DFT-PBEsol gives La3O4I in P4/mmm (on the lattice of La3O4At) a calculated electronic band gap of 3.0 eV.